Calculated properties

thermal ALD of W on W(110) using WF$_6$ and SiH(CH$_3$)$_3$, doses: 10 Pa for 2 s then 100 Pa for 10 s, with 5 s purges
functional: a mean-field microkinetic model on r2SCAN+rVV10//rev-vdW-DF2 (worse than guessing on published processes)
remark: this model missed its lab check; saturation is unsure, as dense layers rebuild the surface; no growth of W, with solid C favoured; that may be false, as this functional puts deposition too far uphill; not yet steady
net W growth per cycle at 100 °C: 0.011 atoms/nm²